DFT results

Compound	Symmetry	Theory	Remark	Energy of mixing from CaAl2Se4 and CaAl2S4 in the Cccm structure [meV/atom]
Ca2Al4SeS7	Pm	HISS	doubtful: it includes the strain energy of another functional's geometry	4.856
Ca<sub>2</sub>Al<sub>4</sub>Se<sub>3</sub>S<sub>5</sub>	P1, No. 1	PET-OMAD-S (machine-learned potential)	-	8.459